DFT results

r²SCAN gives ordered NbS$_{0.5}$SeTe$_{0.5}$ [P3m1] a density of states within about 0.2 eV of the Fermi energy of 0.966 states/eV per atom.

PBEsol predicts that ordered Hf$_{0.5}$Zr$_{0.25}$Ti$_{0.25}$N [P2/m] ((001) in-plane biaxial strain of -1%) has a density of states within about 0.2 eV of the Fermi energy of 0.375 states/eV per atom, a strain energy per atom of 3.371 meV atom⁻¹ and a half-trace of the in-plane stress tensor (compression negative) of -4.858 GPa.

rSCAN gives Au$_2$PbSnO$_4$ [P$\bar{3}$m1] a density of states within about 0.2 eV of the Fermi energy of 0.316 states/eV per atom.

WC gives Ni$_2$PI [P$\bar{6}$m2] a density of states within about 0.2 eV of the Fermi energy of 0.815 states/eV per atom and an average Fermi velocity of 3.429 10⁵ m/s.

PBEsol+SOC predicts that zinc-blende GaBi [F-43m] (+1% uniaxial strain along [110], other dimensions held) has a density of states within about 0.2 eV of the Fermi energy of 0.126 states/eV per atom, a strain energy per atom of 0.636 meV atom⁻¹ and a uniaxial stress (+ tensile, − compressive) of 0.651 GPa.

PBE predicts that ordered Cs$_{0.5}$Rb$_{0.5}$ [P4/mmm] ((001) in-plane biaxial strain of -2.4%) has a density of states within about 0.2 eV of the Fermi energy of 1.008 states/eV per atom and an average Fermi velocity of 4.752 10⁵ m/s.

PBE predicts that NiRu [P4/mmm] has a density of states within about 0.2 eV of the Fermi energy of 1.444 states/eV per atom and an average Fermi velocity of 3.532 10⁵ m/s.

PBE gives a sheet of WMoTe4 (+1.5% biaxial strain in its plane) a density of states within about 0.2 eV of the Fermi energy of 0.174 states/eV per atom.